Calculated properties

* V2WMo [P4/mmm]: r2SCAN meta-GGA ε2^inter(3 eV) 21, ε2^inter(5 eV) 20